Task: estimate the DFT-r2SCAN result for a (011)-oriented surface of orthorhombic barium metasilicate (BaSiO3) [Pnma] (remark: may be polar).
Answer: surface formation energy 1.5 J m-2

Q: What does DFT-r2SCAN give for a (20-1)-oriented surface of monoclinic Sn2GeO6 [P2_1/c]?
A: The surface formation energy is 1.5 J m-2.

Task: estimate the DFT-r2SCAN result for a (0001)-oriented surface of trigonal ScHf3N4Te2 [P-3m1].
Answer: surface formation energy 0.5 J m-2

Task: estimate the DFT-r2SCAN result for a (021)-oriented surface of monoclinic Ag2BiBrF4 [C2/m].
Answer: surface formation energy 0.4 J m-2

Task: estimate the DFT-r2SCAN result for a (501)-oriented surface of monoclinic Hf3Sn7O20 [P2/m].
Answer: surface formation energy 1.3 J m-2

Task: estimate the DFT-r2SCAN result for the (0001) surface of HfCo2 [P63/mmc].
Answer: surface formation energy 2.6 J m-2

Task: estimate the DFT-r2SCAN result for a (10-10)-oriented surface of trigonal Dy4Be3Al3As9 [P-3m1].
Answer: surface formation energy 0.7 J m-2

Task: estimate the DFT-r2SCAN result for a (11-21)-oriented surface of hexagonal CaLa2Cu6 [P6/mmm].
Answer: surface formation energy 0.9 J m-2

Task: estimate the DFT-r2SCAN result for a (102)-oriented surface of tetragonal WIr [P4/mmm].
Answer: surface formation energy 3.5 J m-2

Q: What does DFT-r2SCAN give for a (20-1)-oriented surface of monoclinic Bi2Si2O7 [C2/m]?
A: The surface formation energy is 0.7 J m-2.

Q: What does r²SCAN+rVV10 give for the (0001) surface of CaZnPbAs2 [P-3m1]?
A: The surface formation energy is 0.2 J m-2.

Q: What does DFT-r2SCAN give for a (001)-oriented surface of monoclinic RaCu2ThS4 [C2/m] (remark: may be polar)?
A: The surface formation energy is 1.0 J m-2.

Q: What does r²SCAN+rVV10 give for the (010) surface of Co2ZnGa4Ge [P2] (no spin)?
A: The surface formation energy is 1.4 J m-2.

Task: estimate the DFT-r2SCAN result for the (10-10) surface of Nd3BeAlS7 [P63] (another cut).
Answer: surface formation energy 0.8 J m-2

Task: estimate the r²SCAN+rVV10 result for the (100) surface of SnS [P213].
Answer: surface formation energy 0.4 J m-2

Task: estimate the DFT-r2SCAN result for the (120) surface of InGaSb2 [Pna21].
Answer: surface formation energy 0.4 J m-2

Task: estimate the r²SCAN+rVV10 result for a (1-12)-oriented surface of triclinic Sb16Se21S3 [P-1].
Answer: surface formation energy 0.3 J m-2

Q: What does r²SCAN+rVV10 give for a (10-10)-oriented surface of hexagonal NaLiTlMgSbSe4 [P6_3mc]?
A: The surface formation energy is 0.5 J m-2.

Task: estimate the DFT-r2SCAN result for a (20-23)-oriented surface of hexagonal Pt2ZrAl [P6_3/mmc].
Answer: surface formation energy 2.1 J m-2

Q: What does DFT-r2SCAN give for a (100)-oriented surface of monoclinic Gd8Si4O19 [P2_1]?
A: The surface formation energy is 0.9 J m-2.

Q: What does r²SCAN+rVV10 give for a (100)-oriented surface of monoclinic OsAs4 [P2_1/c] (remark: may be polar)?
A: The surface formation energy is 1.1 J m-2.

Task: estimate the DFT-r2SCAN result for a (013)-oriented surface of orthorhombic Zr2Sn [Pnma].
Answer: surface formation energy 1.5 J m-2

Q: What does DFT-r2SCAN give for the (110) surface of Rb3NbO4 [Pnma]?
A: The surface formation energy is 0.4 J m-2.

Q: What does r²SCAN+rVV10 give for a (10-10)-oriented surface of hexagonal KBaPdTaO6 [P6_3mc]?
A: The surface formation energy is 1.4 J m-2.

Q: What does DFT-r2SCAN give for a (001)-oriented surface of orthorhombic Pd2IrSbTe2 [Pnma]?
A: The surface formation energy is 0.5 J m-2.

Q: What does r²SCAN+rVV10 give for a (10-2)-oriented surface of monoclinic YCdAsSe [C2/m]?
A: The surface formation energy is 0.7 J m-2.

Task: estimate the DFT-r2SCAN result for a (212)-oriented surface of tetragonal ZrGaAl2 [P4/mmm].
Answer: surface formation energy 1.2 J m-2

Q: What does DFT-r2SCAN give for the (111) surface of SrLaPrCo2ThO8 [Cm]?
A: The surface formation energy is 0.9 J m-2.

Q: What does DFT-r2SCAN give for a (114)-oriented surface of triclinic Li3Y7Ge2S8 [P1]?
A: The surface formation energy is 0.6 J m-2.

Task: estimate the DFT-r2SCAN result for a (110)-oriented surface of tetragonal Zr4BN [P-4m2].
Answer: surface formation energy 1.7 J m-2

Task: estimate the DFT-r2SCAN result for a (10-11)-oriented surface of hexagonal Ta4CN3 [P-6m2].
Answer: surface formation energy 3.0 J m-2

Task: estimate the DFT-r2SCAN result for a (110)-oriented surface of cubic ZrTaTc2 [Fm-3m].
Answer: surface formation energy 2.7 J m-2